Calculated properties

Crystal  Symmetry  System  Method  Result
AlCr6Si2B6  Cmmm  -  DFT (PBEsol)  formation energy from the elements -0.50 eV per atom
InCdPS  Pmn21  -  r2SCAN meta-GGA  ρ 4.71 g/cm3; ΔE vs. competing phases 15 meV/atom; cohesive energy 3.03 eV per atom
W3SiC  Cmcm  (130) slab  r2SCAN meta-GGA  vacuum work function 4.47 eV
WTaInAsSe2  P3m1  -  r2SCAN with spin-orbit coupling  r2SCAN mean spin splitting at E_F 68 meV